Calculated properties

a-InGaZnO (In:Ga:Zn = 2:1:1), In atom (bonded to 5 O at 2.06 to 2.29 Å), defect-free, melt-quenched sample 5 by r²SCAN with semicore states (remark: such values missed their lab check, which had only other elements; a learned potential made the glass) -> QCC C_Q for In-115 -218 MHz
AlRu (space group Pm-3m), random distribution of interstitial carbon, 6.1 defects per 100 lattice sites, static lattice, directionally averaged by LDA + Kubo-Greenwood on PBEsol geometries (remark: not checked against measurements) -> residual electrical resistivity 28.9 μΩ-cm, residual resistivity per unit defect concentration 4.7 μΩ cm per % of sites
Si3N4 on the polar faces of Al0.25Ga0.75N, Si atom (bonded to 4 N at 1.65 to 1.77 Å; 3.1 Å from the defect's centre; 2.8 Å into the amorphous Si3N4 from the interface at the metal face (0001) of Al0.25Ga0.75N) at interstitial H (charge +1; 1.5 Å into the amorphous Si3N4 from the interface at the metal face (0001) of Al0.25Ga0.75N) in a stack by r²SCAN ΔSCF on HSE06 geometries (remark: atoms' shifts narrowly missed their lab check; one small model of the interface; the frozen core made Si's shifts 12% too large in test molecules) -> Si 2p binding energy shift with respect to the same atom without the defect 0.35 eV
low-density amorphous InGaZnO4 (4.75 g/cm³), O atom (bonded to 2 Ga and 1 Zn; 3.28 Å from the defect) at interstitial H (charge +1; as a hydroxyl; nearest metals Zn at 2.4 Å, Ga at 2.5 Å, Zn at 2.7 Å, Zn at 3.3 Å and Zn at 3.3 Å) by r²SCAN (remark: such values missed their lab check; a learned potential made the glass; includes a lasting rearrangement of the glass; the sign means little, as η is near 1) -> oxygen-17 quadrupolar coupling C_Q -4.96 MHz, ηQ 0.93